[G0W0+BSE] orthorhombic BeSiN2 [Pna21], +1.6% biaxial strain in the (001) plane: refractive index at 589 nm with excitons = 2.120
[G0W0+BSE] Mg₄SeTe₃ [#121], +1.6% biaxial strain in the (001) plane: refractive index at 589 nm with excitons = 2.481
[G0W0+BSE] calcium fluoride CaF₂ [#225]: refractive index at 589 nm with excitons = 1.518 [expt.: refractive index 1.434 (average index)]
[G0W0+BSE] scandium aluminum fluoride ScAl₂F₉ [#164] (remark: doubtful: the result may have an error that comes from the set-up or the analysis): refractive index at 589 nm with excitons = 1.368